First-principles data

strained cells' levels (r²SCAN, without spin-orbit coupling) gives PbPtS3 [Pnma, orthorhombic] (temperature: 600, bands: hse06, carriers: electrons, doping: 19) a deformation potential Ξ of the conduction band of 1.4 eV. strained cells' levels (r²SCAN, without spin-orbit coupling) gives Ra3GaN3 [Pnma, orthorhombic] (temperature: 900, bands: hse06, carriers: electrons, doping: 19) a deformation potential Ξ of the conduction band of 1.7 eV. strained cells' levels (r²SCAN, without spin-orbit coupling) gives rhombohedral Sb2Te3 [R-3m, rhombohedral] a deformation potential Ξ of the conduction band of 3.6 eV. strained cells' levels (r²SCAN, without spin-orbit coupling) gives Cu2CdSiTeS3 [Cm, monoclinic] a deformation potential Ξ of the conduction band of 5.0 eV. strained cells' levels (r²SCAN, without spin-orbit coupling) predicts that ScSiSe3 [R-3, rhombohedral] (temperature: 300, bands: hse06, carriers: electrons, doping: 19) has a deformation potential Ξ of the conduction band of 1.1 eV. strained cells' levels (r²SCAN, without spin-orbit coupling) gives Pd3SnO8 [Pmn21, orthorhombic] a deformation potential Ξ of the conduction band of 4.5 eV. strained cells' levels (r²SCAN, without spin-orbit coupling) gives RbTlIn2Se4 [I422, tetragonal] (temperature: 600, bands: hse06, carriers: electrons, doping: 19) a deformation potential Ξ of the conduction band of 1.7 eV. strained cells' levels (r²SCAN, without spin-orbit coupling) predicts that RuSbAs [P21/c] (temperature: 600, bands: hse06, carriers: electrons, doping: 19) has a deformation potential Ξ of the conduction band of 1.4 eV. strained cells' levels (r²SCAN, without spin-orbit coupling) gives CuAuAl2Te4 [I-4, tetragonal] (temperature: 300, bands: hse06, carriers: electrons, doping: 19) a deformation potential Ξ of the conduction band of 7.1 eV. strained cells' levels (r²SCAN, without spin-orbit coupling) predicts that SnGeO4 [P2/c, monoclinic] (temperature: 300, bands: hse06, carriers: electrons, doping: 19) has a deformation potential Ξ of the conduction band of 11.7 eV. strained cells' levels (r²SCAN, without spin-orbit coupling) gives LiAg3Ni2O6 [C2/m, monoclinic] (temperature: 600, bands: hse06, carriers: electrons, doping: 19) a deformation potential Ξ of the conduction band of 2.5 eV. strained cells' levels (r²SCAN, without spin-orbit coupling) predicts that NaSr2Zr2TaN6 [C2/m, monoclinic] (temperature: 300, bands: hse06, carriers: electrons, doping: 19) has a deformation potential Ξ of the conduction band of 3.8 eV.